Calculated properties

polar orthorhombic (Pca21) HfO2 with Ca on 3.12% of the cation sites and Mo on 3.12% of the cation sites, stress-free, one quasi-random Hf30CaMoO64 cell, uniform polarization reversal with the polar and spacer layers swapping roles by r2SCAN+rVV10 (remark: another path to the same state is lower) => volume per cation at the transition state 35.35 Å3, theoretical electronic band gap (at the transition state) 2.56 eV
antipolar orthorhombic Pbca ZrO2 with cation fractions of 3.12% calcium and 6.25% niobium, stress-free, one quasi-random Zr29Nb2CaO64 cell by r2SCAN+rVV10 => volume/cation 33.59 Å3
calcium-doped wurtzite ZnO (25% of cation sites), (0001) film at +2% biaxial strain, one quasi-random Zn36Ca12O48 cell, uniform polarization reversal through the layered hexagonal structure by r2SCAN+rVV10 => volume per cation at the transition state 24.13 Å3, c/a (TS) 1.372, theoretical electronic band gap (at the transition state) 2.12 eV
antipolar orthorhombic (Pbca) ZrO2 with Sr on 6.25% of the cation sites and compensating vacancies on 3.12% of the O sites, clamped to the polar phase's (001) plane at 0% biaxial strain, in its own lowest orientation, one quasi-random Zr30Sr2O62 cell by r2SCAN+rVV10 => volume/cation 34.51 Å3, mean in-plane stress (tensile positive) 2.0 GPa
magnesium and tin co-doped zinc blende AlN, 16.7 at.% Mg and 16.7 at.% Sn on the cation sublattice, stress-free, one quasi-random Al32Mg8Sn8N48 cell by r2SCAN+rVV10 => volume/cation 22.89 Å3
AlN with 33.3% cation-site Y doping in the layered-hexagonal (h-BN-type) phase, layers held planar, clamped to the wurtzite phase's (0001) plane at +3% biaxial strain, one quasi-random Al32Y16N48 cell by r2SCAN+rVV10 => volume/cation 24.04 Å3, c/a ratio 1.357, mean in-plane stress (tensile positive) -6.4 GPa
antipolar Pbca phase of Hf0.5Zr0.5O2 with Zn substituted on 3.12% of the cation sites and 1.56% of the O sites vacant for charge compensation, clamped to the polar phase's (111) plane at 0% biaxial strain, in its own lowest orientation, one quasi-random Zr16Hf15ZnO63 cell by r2SCAN+rVV10 => volume/cation 33.45 Å3, mean in-plane stress (tensile positive) 1.7 GPa
wurtzite AlN alloyed with Mg and Zr at 16.7% and 16.7% of the cation sites, respectively, (0001) film at +2% biaxial strain, one quasi-random Al32Mg8Zr8N48 cell, uniform polarization reversal through the layered hexagonal structure by r2SCAN+rVV10 => volume per cation at the transition state 21.06 Å3, c/a (TS) 1.344, theoretical electronic band gap (at the transition state) 0.99 eV
polar orthorhombic (Pca21) HfO2 with N on 3.12% of the anion sites and compensating vacancies on 1.56% of the O sites, (001) film at 0% biaxial strain, Hf32O61N2 cell, lowest unconstrained path found for polarization reversal in 32 formula units by r2SCAN+rVV10 => volume per cation at the transition state 33.24 Å3, theoretical electronic band gap (at the transition state) 3.86 eV
polar orthorhombic (Pca21) ZrO2 with Gd on 12.5% of the cation sites and compensating vacancies on 3.12% of the O sites, (001) film at +2% biaxial strain, one quasi-random Zr28Gd4O62 cell, lowest unconstrained path found for polarization reversal in 32 formula units by r2SCAN+rVV10 (remark: a more distorted form of the stress-free polar phase is lower; 4f levels left out) => volume per cation at the transition state 35.81 Å3, theoretical electronic band gap (at the transition state) 3.84 eV
layered hexagonal (held flat) Al0.67Sc0.33N with Si on 4.17% of the cation sites and C on 4.17% of the anion sites, stress-free, one quasi-random Al30Sc16Si2C2N46 cell by r2SCAN+rVV10 => volume/cation 21.83 Å3, c/a ratio 1.262
w-Zn0.67Mg0.33O with 2.08% Se on the anion sublattice, stress-free, one quasi-random Zn32Mg16O47Se cell, uniform polarization reversal through the layered hexagonal structure by r2SCAN+rVV10 => volume per cation at the transition state 22.75 Å3, c/a (TS) 1.298, theoretical electronic band gap (at the transition state) 1.77 eV
non-centrosymmetric orthorhombic Pca21 Hf0.5Zr0.5O2 with S on 1.56% of the anion positions, stress-free, one quasi-random Hf16Zr16O63S cell by r2SCAN+rVV10 => volume/cation 33.77 Å3, d_polar, anion average, referenced to fluorite sites 0.303 angstrom
Ca-Sn co-doped h-BN-like AlN (4.17% Ca, 4.17% Sn of cation sites), constrained to be planar, stress-free, one quasi-random Al44Ca2Sn2N48 cell by r2SCAN+rVV10 => volume/cation 20.27 Å3, c/a ratio 1.264
polar orthorhombic (Pca21) HfO2 with Al on 6.25% of the cation sites and Ta on 6.25% of the cation sites, (001) film at -2% biaxial strain, one quasi-random Hf28Al2Ta2O64 cell, uniform polarization reversal with the polar and spacer layers swapping roles by r2SCAN+rVV10 => volume per cation at the transition state 31.80 Å3, theoretical electronic band gap (at the transition state) 4.27 eV
Hf0.5Zr0.5O2:(Al,Ta) in the polar Pca2₁ phase, on 6.25% and 6.25% of cation sites respectively, (001) film at -2% biaxial strain, one quasi-random Hf14Zr14Al2Ta2O64 cell, uniform polarization reversal through the tetragonal structure by r2SCAN+rVV10 (remark: the tetragonal structure is distorted) => volume per cation at the transition state 32.23 Å3, theoretical electronic band gap (at the transition state) 4.19 eV
wurtzite GaN alloyed with Mg and Hf at 16.7% and 16.7% of the cation sites, respectively, (0001) film at 0% biaxial strain, one quasi-random Ga32Mg8Hf8N48 cell, lowest unconstrained path found for polarization reversal in 48 formula units by r2SCAN+rVV10 => volume per cation at the transition state 24.62 Å3, c/a (TS) 1.614, theoretical electronic band gap (at the transition state) 2.13 eV
polar o-Hf0.5Zr0.5O2 co-doped with cation-site La (3.12%) and anion-site H (1.56%), stress-free, one quasi-random Zr16Hf15LaO63H cell, uniform polarization reversal through the tetragonal structure by r2SCAN+rVV10 => volume per cation at the transition state 33.90 Å3, theoretical electronic band gap (at the transition state) 4.67 eV
cubic rocksalt (B1) Al0.67Sc0.33N with calcium and titanium substituting 4.17% and 4.17% of the cations, respectively, stress-free, one quasi-random Al28Sc16Ti2Ca2N48 cell by r2SCAN+rVV10 => volume/cation 19.31 Å3
cubic rocksalt (B1) Al0.75Sc0.25N with magnesium and zirconium substituting 2.08% and 2.08% of the cations, respectively, stress-free, one quasi-random Al34Sc12ZrMgN48 cell by r2SCAN+rVV10 => volume/cation 18.41 Å3
polar orthorhombic HfO2 (space group 29) with cation-site Sc at 12.5% and compensating O vacancies on 3.12% of the O sublattice, (111) film at 0% biaxial strain, one quasi-random Hf28Sc4O62 cell, lowest unconstrained path found for polarization reversal in 32 formula units by r2SCAN+rVV10 => volume per cation at the transition state 32.82 Å3, theoretical electronic band gap (at the transition state) 4.75 eV
Ca-Zr co-doped h-BN-like AlN (16.7% Ca, 16.7% Zr of cation sites), constrained to be planar, clamped to the wurtzite phase's (0001) plane at -1% biaxial strain, one quasi-random Al32Ca8Zr8N48 cell by r2SCAN+rVV10 => volume/cation 22.04 Å3, c/a ratio 1.452, mean in-plane stress (tensile positive) -24.7 GPa
polar orthorhombic ZrO2 (space group 29) with cation-site La at 6.25% and compensating O vacancies on 1.56% of the O sublattice, (001) film at -3% biaxial strain, one quasi-random Zr30La2O63 cell, uniform polarization reversal with the polar and spacer layers swapping roles by r2SCAN+rVV10 => volume per cation at the transition state 33.21 Å3, theoretical electronic band gap (at the transition state) 3.93 eV
Hf0.5Zr0.5O2:(Mg,W) in the polar Pca2₁ phase, on 6.25% and 6.25% of cation sites respectively, stress-free, one quasi-random Hf14Zr14Mg2W2O64 cell, lowest unconstrained path found for polarization reversal in 32 formula units by r2SCAN+rVV10 => volume per cation at the transition state 33.62 Å3, theoretical electronic band gap (at the transition state) 3.20 eV